Calculated properties

r2SCAN predicts that Ca3 Cu1 Ge2 In3 [P6̄2m, hexagonal] has an average interband dielectric loss factor ε″ over the 800–2500 nm band of 27. r2SCAN gives In1 Rh1 Sn1 [I4/mmm, tetragonal] an average interband dielectric loss factor ε″ over the 800–2500 nm band of 21. r2SCAN gives Al1 Pt1 Rh1 Ti1 [I4̄m2, tetragonal] an average interband dielectric loss factor ε″ over the 800–2500 nm band of 27. r2SCAN predicts that Au1 Cu6 Pt5 [Cmmm, orthorhombic] has an average interband dielectric loss factor ε″ over the 800–2500 nm band of 34. r2SCAN gives Ir5Sn6Bi [I4mm] an average interband dielectric loss factor ε″ over the 800–2500 nm band of 24. r2SCAN gives Au4 In1 Mg3 [P4/mmm, tetragonal] an average interband dielectric loss factor ε″ over the 800–2500 nm band of 42. r2SCAN predicts that Cu3 Pt2 [C2/m, monoclinic] has an average interband dielectric loss factor ε″ over the 800–2500 nm band of 41. r2SCAN gives Ag2 Cu1 In1 Se4 [I4̄2m, tetragonal] an average interband dielectric loss factor ε″ over the 800–2500 nm band of 17. r2SCAN predicts that Ag1 Sn2 Sr1 Zn1 [I4̄m2, tetragonal] has an average interband dielectric loss factor ε″ over the 800–2500 nm band of 16. r2SCAN gives In1 N1 Zr2 [Cmcm, orthorhombic] an average interband dielectric loss factor ε″ over the 800–2500 nm band of 34. r2SCAN predicts that Ni1 Rh1 Ta1 [P6₃/mmc, hexagonal] has an average interband dielectric loss factor ε″ over the 800–2500 nm band of 45. r2SCAN gives Hf1 Ni1 P1 Zr1 [P2₁/m, monoclinic] an average interband dielectric loss factor ε″ over the 800–2500 nm band of 33. r2SCAN predicts that ZrMnNiAl5 [I4mm] has an average interband dielectric loss factor ε″ over the 800–2500 nm band of 31. r2SCAN gives As4 La2 Pd3 Zn1 [P4̄m2, tetragonal] an average interband dielectric loss factor ε″ over the 800–2500 nm band of 27. r2SCAN gives C2 Hf4 In1 Mg1 [P6̄m2, hexagonal] an average interband dielectric loss factor ε″ over the 800–2500 nm band of 24. r2SCAN predicts that Mo1 Nb2 V3 [R3̄m, rhombohedral] has an average interband dielectric loss factor ε″ over the 800–2500 nm band of 44. r2SCAN gives Au1 Ti2 Zn1 [P4/mmm, tetragonal] an average interband dielectric loss factor ε″ over the 800–2500 nm band of 27. r²SCAN+rVV10 predicts that Ir1 La4 S1 Se2 [P2/m, monoclinic] has an average interband dielectric loss factor ε″ over the 800–2500 nm band of 12. r2SCAN predicts that Ru2 Sn3 Ti3 [P6̄2m, hexagonal] has an average interband dielectric loss factor ε″ over the 800–2500 nm band of 44. r2SCAN gives Al1 Cu4 Si3 Y2 [P4̄m2, tetragonal] an average interband dielectric loss factor ε″ over the 800–2500 nm band of 24. r2SCAN predicts that Al1 Ba3 Ge2 In1 [Imm2, orthorhombic] has an average interband dielectric loss factor ε″ over the 800–2500 nm band of 9.9. r2SCAN predicts that Ga1 La3 Zn2 [P4/mmm, tetragonal] has an average interband dielectric loss factor ε″ over the 800–2500 nm band of 33. r2SCAN gives As2 Ca1 Hf1 [R3̄m, rhombohedral] an average interband dielectric loss factor ε″ over the 800–2500 nm band of 7.6. r²SCAN+rVV10 gives As2 Bi1 Te3 Y6 [C2/m, monoclinic] an average interband dielectric loss factor ε″ over the 800–2500 nm band of 15. r2SCAN gives Ge1 Nb1 Y1 [P4/nmm, tetragonal] an average interband dielectric loss factor ε″ over the 800–2500 nm band of 16. r2SCAN gives H1 Ir1 La1 P1 [P4/nmm, tetragonal] an average interband dielectric loss factor ε″ over the 800–2500 nm band of 17. r²SCAN+rVV10 gives Se5 Sn1 Y6 [C2/m, monoclinic] an average interband dielectric loss factor ε″ over the 800–2500 nm band of 7.0. r2SCAN predicts that Ca3 Ga3 Pd1 Si2 [P6̄2m, hexagonal] has an average interband dielectric loss factor ε″ over the 800–2500 nm band of 23. r2SCAN gives Al1 Nb5 P2 [I4/mcm, tetragonal] an average interband dielectric loss factor ε″ over the 800–2500 nm band of 38. r²SCAN+rVV10 predicts that Bi1 Sb1 Sc4 Te2 [P2/m, monoclinic] has an average interband dielectric loss factor ε″ over the 800–2500 nm band of 5.8. r2SCAN predicts that Ta3CrAl2C2 [P3m1] has an average interband dielectric loss factor ε″ over the 800–2500 nm band of 31. r2SCAN predicts that Cu4 Pd1 Pt15 [P4/mmm, tetragonal] has an average interband dielectric loss factor ε″ over the 800–2500 nm band of 67.